Simulation summary

With DFT-PBE, we obtain for WSSe [P-6m2, no. 187] (remark: doubtful: it includes the strain energy of another functional's geometry) a formation energy per atom of -0.69 eV per atom. With AM05, we obtain for LaScO3 [P-3m1] (remark: doubtful: it includes the strain energy of another functional's geometry) a formation energy per atom of -3.47 eV per atom. Calculations on Bi2Sb2S3Te3 [Cm] with PBE+D3(BJ) yield a formation energy per atom of -0.24 eV per atom. Calculations on Ba2BiTaO6 [C2/m] with DFT-PBE yield a formation energy per atom of -2.54 eV per atom.